Crystal  Space group  Case  Method  Remark  Result
iron(II) chloride (FeCl2)  No. 166  nanosheet, 2 monolayers  rev-vdW-DF2  -  mean distance to the nearest neighbour 2.449 Å; height between the outermost atoms 8.728 Å; mean spacing of the layers 5.903 Å
L10 NiZn  -  (110) facet, 9.6 Å thick film  DFT (PBE)  -  mean distance to the nearest neighbour 2.493 Å; distance between the film's outermost nuclei 7.879 Å; shortest distance between two atoms 2.443 Å
RbLaS2  R-3m  (11-20) surface, 8.5 Å film  DFT (PBEsol)  -  mean distance to the nearest neighbour 2.875 Å; distance between the film's outermost nuclei 6.565 Å; shortest distance between two atoms 2.709 Å
titania-II  No. 60  (001) facet, 9.8 Å thick film  DFT (PBEsol)  -  mean distance to the nearest neighbour 1.827 Å; distance between the film's outermost nuclei 8.911 Å; shortest distance between two atoms 1.806 Å
ZnAl2  No. 164  (10-10) facet, 7.3 Å thick film  DFT (PBEsol)  -  mean distance to the nearest neighbour 2.659 Å; distance between the film's outermost nuclei 6.243 Å; shortest distance between two atoms 2.648 Å
In2BP2As  No. 119  (100) facet, 3.8 Å thick film  DFT (PBEsol)  -  mean distance to the nearest neighbour 2.217 Å; distance between the film's outermost nuclei 4.763 Å; shortest distance between two atoms 1.884 Å
Ru2Al3  -  slab model of the (001) surface, approximately 14 Å thick, with Ti on the outermost Al sites  DFT (PBEsol)  -  mean distance to the nearest neighbour 2.535 Å; height between the outermost atoms 12.80 Å; distance from a replaced site to the nearest atom of the rest of the film 2.508 Å
Pb4S2SeTe  R3m  (11-20) surface, 8.8 Å film  DFT (PBE)  -  mean distance to the nearest neighbour 2.833 Å; distance between the film's outermost nuclei 7.253 Å; shortest distance between two atoms 2.750 Å
Hf2TaC3  No. 164  (10-10) facet, 8.3 Å thick film  DFT (PBEsol)  -  mean distance to the nearest neighbour 2.143 Å; distance between the film's outermost nuclei 7.079 Å; shortest distance between two atoms 2.053 Å
MnFe2Ni  No. 47  (110) facet, 4.1 Å thick film  DFT (PBE)  -  mean distance to the nearest neighbour 2.424 Å; distance between the film's outermost nuclei 3.411 Å; shortest distance between two atoms 2.385 Å
KMnP  No. 129  (100) facet, 7.6 Å thick film  DFT (PBE)  not the ground state  mean distance to the nearest neighbour 2.586 Å; distance between the film's outermost nuclei 5.944 Å; shortest distance between two atoms 2.207 Å
Ti3CN2  No. 164  (10-10) facet, 10.5 Å thick film  DFT (PBE)  -  mean distance to the nearest neighbour 2.021 Å; distance between the film's outermost nuclei 9.227 Å; shortest distance between two atoms 1.895 Å
BaHfN2  No. 160  (11-20) facet, 3.6 Å thick film  DFT (PBEsol)  -  mean distance to the nearest neighbour 2.237 Å; distance between the film's outermost nuclei 1.792 Å; shortest distance between two atoms 2.079 Å
Ni2ZnGa  No. 123  (110) facet, 4.0 Å thick film  DFT (PBEsol)  -  mean distance to the nearest neighbour 2.467 Å; distance between the film's outermost nuclei 2.525 Å; shortest distance between two atoms 2.465 Å
Al3P2As  No. 156  (11-20) facet, 7.8 Å thick film  DFT (PBEsol)  -  mean distance to the nearest neighbour 2.356 Å; distance between the film's outermost nuclei 6.580 Å; shortest distance between two atoms 2.327 Å
CsGeBr2Cl  Cm  (010) surface, 8.0 Å film  DFT (r2SCAN)  -  mean distance to the nearest neighbour 2.669 Å; distance between the film's outermost nuclei 7.280 Å; shortest distance between two atoms 2.336 Å